We ran r²SCAN, from the optical spectrum on ScRhGe₂ (scandium rhodium germanide) (space group Pbam) (wavelength: 800, thickness: 10) and found that its plasma energy of the free electrons is 1.73 eV.
We ran r²SCAN, from the optical spectrum on NiPtIn₂Sn₂ intermetallic (space group P4̄m2) and found that its plasma energy of the free electrons is 6.23 eV.
When ThTe (thorium monotelluride) (space group Pm3̄m) is calculated with r²SCAN, from the optical spectrum, the plasma energy of the free electrons is 4.32 eV.
When SrInGa (space group Pnma) is calculated with r²SCAN, from the optical spectrum, the plasma energy of the free electrons is 2.55 eV.
We ran r²SCAN, from the optical spectrum on Li₂RhCu intermetallic (space group P6̄m2) (wavelength: 633, thickness: 10) and found that its plasma energy of the free electrons is 6.85 eV.
When PdCd₂ intermetallic (space group Pnma) is calculated with r²SCAN, from the optical spectrum, the plasma energy of the free electrons is 6.52 eV.
We ran r²SCAN, from the optical spectrum on CaPd₃P (calcium palladium phosphide) (space group P4/nmm) and found that its plasma energy of the free electrons is 3.43 eV.
We ran r²SCAN, from the optical spectrum on Tl₅O₂ (thallium oxide) (space group R3m) and found that its plasma energy of the free electrons is 3.55 eV.